{"formula": "tetragonal ZnTi₂Si", "sg": "P4/mmm", "xc": "r2SCAN+SOC", "mean density of states in a window of roughly ±0.2 eV centred on EF [states/eV per atom]": 0.601, "mean Fermi velocity ⟨vF⟩ [10⁵ m/s]": 3.998}
{"formula": "Hf2ReS3Te3", "sg": "P3m1", "xc": "vdW-DF3-opt2", "mean density of states in a window of roughly ±0.2 eV centred on EF [states/eV per atom]": 0.448}
{"formula": "orthorhombic SnCu₂S₃", "sg": "Cmc2₁", "xc": "MACE-MPA-0 (machine-learned potential)", "ΔEf [eV per atom]": -0.33, "experimental value": "SnCu2S3 (phase not stated): formation enthalpy = -0.4191 eV/atom (298 K, EMF)"}
{"formula": "orthorhombic PtMg₂O₄", "sg": "Imma", "xc": "DFT (PBEsol)", "remark": "without LO-TO splitting", "top zone-centre optical mode [1/cm]": 636}